First-principles data

At the r2SCAN level, ReWB4 (Pmmn) shows a shear modulus of 283 GPa and a modulus of elasticity of 663 GPa.
At the r2SCAN level, Al17Sc3N17 (P3m1) shows a shear modulus of 109 GPa and a modulus of elasticity of 271 GPa.
According to r2SCAN, RhAlSr2O6 (P6_3/mmc) has a shear modulus of 57 GPa and a modulus of elasticity of 150 GPa.
At the r2SCAN+rVV10 level, WTe2I (Pmmn) shows a shear modulus of 16 GPa and a modulus of elasticity of 41 GPa.
At the r2SCAN level, MnBeO3 (R-3c) shows a shear modulus of 152 GPa and a modulus of elasticity of 378 GPa.
At the r2SCAN level, Ag3Ge5P6 (I-43m) shows a shear modulus of 41 GPa and a modulus of elasticity of 103 GPa.
At the r2SCAN+rVV10 level, GaCuGe2P4 (I-4) shows a shear modulus of 60 GPa and a modulus of elasticity of 149 GPa.
At the r2SCAN+rVV10 level, Th3As2Se (Immm) shows a shear modulus of 44 GPa and a modulus of elasticity of 117 GPa.
According to r2SCAN, Cr5B3 (I4/mcm) has a shear modulus of 216 GPa and a modulus of elasticity of 527 GPa.
At the r2SCAN+rVV10 level, NbZrMnK5O5F6 (P-42_1m) shows a shear modulus of 36 GPa and a modulus of elasticity of 95 GPa.
According to r2SCAN, Cd4BeS5 (I-4) has a shear modulus of 23 GPa and a modulus of elasticity of 62 GPa.
At the r2SCAN level, layered perovskite MoSr2O4 shows a shear modulus of 76 GPa and a modulus of elasticity of 193 GPa.